Simulation summary

Task: estimate the r2SCAN+DMFT at 600 K with a fixed double counting result for TiReSi in P6̄2m.
Answer: magnetic ions' share of the states at the poorer edge of the gap by DMFT, taken as 0 if there is no gap or a wide band sets it 0.00 %

Q: What does DFT (r2SCAN) give for Ba₂MgTeO₆ in Fm3̄m?
A: The density is 6.44 g/cm³, the energy above competing phases is -77 meV/atom and the cohesive energy is 5.03 eV/atom.

Task: estimate the r2SCAN+rVV10 result for the CaCd₂As₂ (0001) surface in P3̄m1.
Answer: surface energy 0.67 J/m2

Q: What does rev-vdW-DF2 give for Sn₅Te₆ in R3̄m?
A: The volume is 32.2 Å³/atom.

Task: estimate the diffusion Monte Carlo on cohesion (with LDA's fixed nodes, against r2SCAN) result for β-K2SO4-type Ba₂SiO₄.
Answer: correction by diffusion Monte Carlo to the cohesive energy -0.09 eV per atom

Task: estimate the r2SCAN, under hydrostatic pressure result for 2H-BaCoO3 in P63/mmc.
Answer: bulk modulus under hydrostatic pressure 101 GPa

Task: estimate the DFT (r2SCAN) result for Hf₃TaN in Pm3̄m.
Answer: shear modulus 102 GPa and Young's modulus 257 GPa

Q: What does DFT (r2SCAN) give for the (101) surface of Ba3SiO5 in I4/mcm?
A: The surface energy is 0.81 J/m2.